DFT results

[LAK on r2SCAN geometries] melt-quenched amorphous InGaZnO4 (quench rate 3 K/ps), Zn atom (neighbours O at 1.91, 1.94, 2.07 and 2.11 Å; nearest metal Zn at 2.84 Å; 5.12 Å from the defect) at an O vacancy holding two H (charge +1; as H2; the missing O was bonded to 1 In, 1 Ga and 1 Zn; nearest metals In at 2.1 Å, Zn at 2.4 Å, Zn at 2.9 Å, Ga at 3.0 Å and Ga at 3.2 Å) (remark: not checked against measurements; a learned potential made the glass; it may ionize in a larger cell; the isotropic part lacks core polarization; this form is never the stable one in HSE06): zinc-67 isotropic hyperfine constant = 39.3 MHz, smallest-magnitude principal value of the ⁶⁷Zn hyperfine tensor = 38.6 MHz, ⁶⁷Zn hyperfine principal value (intermediate in magnitude) = 38.6 MHz, largest-magnitude principal component of the zinc-67 hyperfine interaction = 40.7 MHz